cubic perovskite BaTiO3, ε_biax = +2% in the (001) plane, all other strains zero
functional: MS2
theoretical smallest direct gap: 2.129 eV
experimental value: unstrained BaTiO3 (Pm-3m): band gap 3.41 eV (thermal gap from high-temperature equilibrium conductivity (above 600 C), conductivity minimum vs PO2)